First-principles data

intermetallic SrTiRh [#129] | DFT-r2SCAN | shortest Ti–Rh distance: 2.51 angstrom | shortest Sr–Rh distance: 3.37 angstrom
copper magnesium titanium selenide Cu$_2$MgTiSe$_4$ [#121] | DFT-r2SCAN | shortest Ti–Se distance: 2.41 angstrom | shortest Cu–Se distance: 2.42 angstrom | shortest Mg–Se distance: 2.58 angstrom
KAgClF [#186] | r²SCAN+rVV10 | shortest Ag–F distance: 2.28 angstrom | shortest K–F distance: 2.54 angstrom | shortest Ag–Cl distance: 2.58 angstrom
sodium chromium zirconium selenide Na$_2$CrZr$_2$Se$_6$ [#12] | DFT-r2SCAN | shortest Cr–Se distance: 2.60 angstrom | shortest Zr–Se distance: 2.67 angstrom | shortest Na–Se distance: 2.97 angstrom
lanthanum rhodium antimonide La$_2$Rh$_3$Sb$_2$ [#199] | DFT-r2SCAN | shortest Rh–Sb distance: 2.60 angstrom | shortest La–Rh distance: 2.86 angstrom
AmICl [Pnma] | r²SCAN+rVV10 | shortest Am–Cl distance: 2.97 angstrom | shortest Am–I distance: 3.39 angstrom
Na$_8$CmSi$_6$O$_{18}$ [#166] | DFT-r2SCAN | shortest Si–O distance: 1.58 angstrom | Cm–O nearest-neighbor distance: 2.22 angstrom | shortest Na–O distance: 2.28 angstrom
intermetallic Rh$_2$Pt$_6$Zn [#12] | DFT-r2SCAN | shortest Pt–Zn distance: 2.68 angstrom | nearest-neighbour Pt–Pt distance: 2.71 angstrom | shortest Rh–Pt distance: 2.71 angstrom
scandium vanadium boride Sc$_2$VB$_6$ [#191] | DFT-r2SCAN | nearest-neighbour B–B distance: 1.74 angstrom | shortest V–B distance: 2.43 angstrom | shortest Sc–B distance: 2.46 angstrom
YZr2Ga2 [P4/mbm] | DFT-r2SCAN | nearest-neighbour Ga–Ga distance: 2.55 angstrom | shortest Zr–Ga distance: 2.88 angstrom | shortest Y–Ga distance: 3.00 angstrom
Ac$_5$As$_2$O$_{10}$Cl [#12] | DFT-r2SCAN | shortest As–O distance: 1.77 angstrom | shortest Ac–O distance: 2.41 angstrom | shortest O–Cl distance: 3.44 angstrom
C$_{10}$H$_{14}$Cl$_2$N$_4$OZn [#2] | r²SCAN+rVV10 | shortest Zn–Cl distance: 2.21 angstrom
barium tantalum oxide Ba$_3$Ta$_2$O$_7$ [#65] | r²SCAN+rVV10 | shortest Ta–O distance: 1.93 angstrom | shortest Ba–O distance: 2.85 angstrom
ordered CsI$_{0.2}$Br$_{0.8}$ [#71] | r²SCAN+rVV10 | shortest Cs–Br distance: 3.59 angstrom | shortest Cs–I distance: 3.67 angstrom
lanthanum titanium iridium phosphide La$_2$TiIr$_3$P$_4$ [#115] | DFT-r2SCAN | shortest Ir–P distance: 2.36 angstrom | shortest Ti–P distance: 2.51 angstrom | shortest La–P distance: 3.12 angstrom
disodium acetylide [#142] | DFT-r2SCAN | nearest-neighbour C–C distance: 1.25 angstrom | shortest Na–C distance: 2.60 angstrom
AgMg(CO$_3$)$_2$ [#2] | DFT-r2SCAN | shortest C–O distance: 1.26 angstrom | shortest Mg–O distance: 2.03 angstrom | shortest Ag–O distance: 2.20 angstrom
strontium copper fluoride Sr$_2$CuF$_6$ [#32] | r²SCAN+U | shortest Cu–F distance: 1.89 angstrom | shortest Sr–F distance: 2.43 angstrom
PdPt2Cu6 [R-3m] | DFT-r2SCAN | nearest-neighbour Cu–Cu distance: 2.38 angstrom | shortest Pd–Pt distance: 2.62 angstrom
thorium rhodium arsenide ThRhAs [#186] | DFT-r2SCAN | shortest Rh–As distance: 2.51 angstrom | shortest Th–Rh distance: 3.03 angstrom
hafnium niobium aluminum antimonide Hf$_{10}$NbAlSb$_4$ [#97] | DFT-r2SCAN | nearest-neighbour Hf–Hf distance: 2.79 angstrom | shortest Nb–Al distance: 2.79 angstrom | shortest Hf–Nb distance: 2.86 angstrom | shortest Hf–Sb distance: 2.91 angstrom
potassium thallium niobium oxide K$_2$TlNbO$_4$ [#42] | DFT-r2SCAN | shortest Nb–O distance: 1.84 angstrom | shortest Tl–O distance: 2.60 angstrom | shortest K–O distance: 2.63 angstrom
intermetallic Zr$_6$CoZn$_5$ [#71] | DFT-r2SCAN | shortest Zr–Co distance: 2.82 angstrom | shortest Zr–Zn distance: 2.85 angstrom
monocalcium silicate [#14] | DFT-r2SCAN | shortest Si–O distance: 1.59 angstrom | shortest Ca–O distance: 2.26 angstrom